Simulation summary

non-crystalline B-Si-O-N (cation ratio B:Si = 61:39, N/(N+O) = 0.11) by r2SCAN+rVV10 (remark: a learned potential made the glass) → mass density (ρ) 2.067 g/cc, modulus of elasticity in tension 44.8 GPa, mean coordination of the cations 3.35, average bond distance 1.497 Å, formation energy per atom -2.47 eV/atom
non-crystalline Si-B-O-N (cation ratio Si:B = 80:20, N/(N+O) = 0.29) by r2SCAN+rVV10 (remark: a learned potential made the glass) → mass density (ρ) 2.376 g/cc, modulus of elasticity in tension 95.0 GPa, mean coordination of the cations 3.76, average bond distance 1.622 Å, formation energy per atom -2.25 eV/atom
a-Co–Fe–B (60 at.% Co, 22 at.% Fe and 18 at.% B) by r2SCAN (remark: a learned potential made the glass) → mass density (ρ) 8.121 g/cc, mean coordination 12.3, average bond distance 2.440 Å, formation energy per atom 0.0210 eV/atom
amorphous Ti35W27Ta24Nb14 oxide by r2SCAN+rVV10 (remark: a learned potential made the glass) → mass density (ρ) 5.374 g/cc, modulus of elasticity in tension 66.0 GPa, mean coordination of the cations 5.34, average bond distance 1.903 Å, formation energy per atom -2.82 eV/atom
non-crystalline Hf0.5Sr0.35Al0.15Ox by r2SCAN+rVV10 (remark: a learned potential made the glass) → mass density (ρ) 6.726 g/cc, modulus of elasticity in tension 96.6 GPa, mean coordination of the cations 5.98, average bond distance 2.252 Å, formation energy per atom -3.53 eV/atom
non-crystalline Ge–Te (27 at.% Ge and 73 at.% Te) by r2SCAN+rVV10 (remark: a learned potential made the glass) → mass density (ρ) 5.368 g/cc, modulus of elasticity in tension 19.2 GPa, mean coordination 2.63, average bond distance 2.692 Å, formation energy per atom 0.0715 eV/atom
non-crystalline Si-Al-Y-O-N (cation ratio Si:Al:Y = 58:28:14, N/(N+O) = 0.22) by a learned potential → mass density (ρ) 3.062 g/cc, number density n 78.50 atoms/nm³, average cation CN 4.427
amorphous Si78P12Y10 oxide by r2SCAN+rVV10 (remark: a learned potential made the glass) → mass density (ρ) 2.570 g/cc, modulus of elasticity in tension 71.7 GPa, mean coordination of the cations 4.18, average bond distance 1.702 Å, formation energy per atom -2.97 eV/atom
non-crystalline Si0.49B0.21Na0.15Ti0.15Ox by r2SCAN+rVV10 (remark: a learned potential made the glass) → mass density (ρ) 2.477 g/cc, modulus of elasticity in tension 57.9 GPa, mean coordination of the cations 4.27, average bond distance 1.803 Å, formation energy per atom -2.87 eV/atom
non-crystalline La0.55Hf0.28Ti0.17Ox by r2SCAN+rVV10 (remark: a learned potential made the glass) → mass density (ρ) 6.706 g/cc, modulus of elasticity in tension 94.4 GPa, mean coordination of the cations 6.45, average bond distance 2.310 Å, formation energy per atom -3.70 eV/atom
non-crystalline Ti0.75Si0.15Al0.1Ox by r2SCAN+rVV10 (remark: a learned potential made the glass) → mass density (ρ) 3.584 g/cc, modulus of elasticity in tension 115 GPa, mean coordination of the cations 5.17, average bond distance 1.883 Å, formation energy per atom -3.22 eV/atom
amorphous Co84Ta16 by r2SCAN (remark: a learned potential made the glass) → mass density (ρ) 10.89 g/cc, mean coordination 12.5, average bond distance 2.575 Å, formation energy per atom 0.0650 eV/atom
non-crystalline Ta0.65Al0.27Ti0.08Ox by r2SCAN+rVV10 (remark: a learned potential made the glass) → mass density (ρ) 6.558 g/cc, modulus of elasticity in tension 105 GPa, mean coordination of the cations 5.32, average bond distance 1.925 Å, formation energy per atom -3.08 eV/atom
amorphous Hf50Nb50 oxide by r2SCAN+rVV10 (remark: a learned potential made the glass) → mass density (ρ) 6.602 g/cc, modulus of elasticity in tension 104 GPa, mean coordination of the cations 6.09, average bond distance 2.046 Å, formation energy per atom -3.25 eV/atom
a-Fe–Ni–B (44 at.% Fe, 33 at.% Ni and 23 at.% B) by r2SCAN (remark: a learned potential made the glass) → mass density (ρ) 7.675 g/cc, mean coordination 12.0, average bond distance 2.418 Å, formation energy per atom -0.0307 eV/atom
amorphous Si82Y13Mg5 oxynitride with 45% N by r2SCAN+rVV10 (remark: a learned potential made the glass) → mass density (ρ) 3.139 g/cc, modulus of elasticity in tension 145 GPa, mean coordination of the cations 4.32, average bond distance 1.834 Å, formation energy per atom -2.16 eV/atom
non-crystalline Al0.38Si0.36La0.26Ox by a learned potential → mass density (ρ) 3.712 g/cc, number density n 71.88 atoms/nm³, average cation CN 4.933
non-crystalline In–Sb–Se (5 at.% In, 20 at.% Sb and 75 at.% Se) by r2SCAN+rVV10 (remark: a learned potential made the glass) → mass density (ρ) 4.963 g/cc, modulus of elasticity in tension 18.1 GPa, average bond distance 2.591 Å, formation energy per atom -0.121 eV/atom
amorphous Hf64Ta26Zr10 oxide by r2SCAN+rVV10 (remark: a learned potential made the glass) → mass density (ρ) 8.657 g/cc, modulus of elasticity in tension 131 GPa, mean coordination of the cations 6.31, average bond distance 2.080 Å, formation energy per atom -3.51 eV/atom
non-crystalline Zr-doped HfO2 (17 cation % Zr) by r2SCAN+rVV10 (remark: a learned potential made the glass) → mass density (ρ) 8.784 g/cc, modulus of elasticity in tension 149 GPa, mean coordination of the cations 6.51, average bond distance 2.108 Å, formation energy per atom -3.71 eV/atom
a-Ta–Ti (76 at.% Ta and 24 at.% Ti) by r2SCAN (remark: a learned potential made the glass) → mass density (ρ) 13.54 g/cc, mean coordination 12.7, average bond distance 2.968 Å, formation energy per atom 0.156 eV/atom
amorphous Ge26Se74 by r2SCAN+rVV10 (remark: a learned potential made the glass) → mass density (ρ) 4.145 g/cc, modulus of elasticity in tension 13.4 GPa, mean coordination 2.52, average bond distance 2.375 Å, formation energy per atom -0.152 eV/atom
non-crystalline Zr-doped HfO2 (6 cation % Zr) by r2SCAN+rVV10 (remark: a learned potential made the glass) → mass density (ρ) 9.304 g/cc, modulus of elasticity in tension 148 GPa, mean coordination of the cations 6.53, average bond distance 2.108 Å, formation energy per atom -3.72 eV/atom
non-crystalline Zn0.68In0.24Ge0.08Ox by r2SCAN+rVV10 (remark: a learned potential made the glass) → mass density (ρ) 5.838 g/cc, modulus of elasticity in tension 93.2 GPa, mean coordination of the cations 4.55, average bond distance 2.020 Å, formation energy per atom -1.62 eV/atom
non-crystalline SiYOx (Si:Y = 82:18) by r2SCAN+rVV10 (remark: a learned potential made the glass) → mass density (ρ) 2.796 g/cc, modulus of elasticity in tension 69.8 GPa, mean coordination of the cations 4.32, average bond distance 1.777 Å, formation energy per atom -3.10 eV/atom
non-crystalline Ta0.62Te0.38Ox by r2SCAN+rVV10 (remark: a learned potential made the glass) → mass density (ρ) 6.670 g/cc, modulus of elasticity in tension 77.1 GPa, mean coordination of the cations 5.03, average bond distance 1.956 Å, formation energy per atom -2.36 eV/atom
amorphous As30Ge24Te26Se20 by r2SCAN+rVV10 (remark: a learned potential made the glass) → mass density (ρ) 4.919 g/cc, modulus of elasticity in tension 22.6 GPa, mean coordination 2.80, average bond distance 2.522 Å, formation energy per atom 0.00369 eV/atom
amorphous In81Zn12Al7 oxide by r2SCAN+rVV10 (remark: a learned potential made the glass) → mass density (ρ) 6.560 g/cc, modulus of elasticity in tension 106 GPa, mean coordination of the cations 5.37, average bond distance 2.123 Å, formation energy per atom -1.85 eV/atom
non-crystalline Zr-Sc-O-N (cation ratio Zr:Sc = 84:16, N/(N+O) = 0.47) by r2SCAN+rVV10 (remark: a learned potential made the glass) → mass density (ρ) 5.325 g/cc, modulus of elasticity in tension 147 GPa, mean coordination of the cations 5.84, average bond distance 2.154 Å, formation energy per atom -2.70 eV/atom
non-crystalline germanium-tellurium (30 at.% Ge and 70 at.% Te) by a learned potential → mass density (ρ) 5.301 g/cc, number density n 28.73 atoms/nm³, mean coordination number ⟨r⟩ 2.718
non-crystalline Zr-Al-O-N (cation ratio Zr:Al = 67:33, N/(N+O) = 0.49) by r2SCAN+rVV10 (remark: a learned potential made the glass) → mass density (ρ) 4.910 g/cc, modulus of elasticity in tension 158 GPa, mean coordination of the cations 5.33, average bond distance 2.082 Å, formation energy per atom -2.50 eV/atom
a-Co–Si–B–P (70 at.% Co, 13 at.% Si, 12 at.% B and 5 at.% P) by r2SCAN (remark: a learned potential made the glass) → mass density (ρ) 7.742 g/cc, mean coordination 11.9, average bond distance 2.430 Å, formation energy per atom -0.0955 eV/atom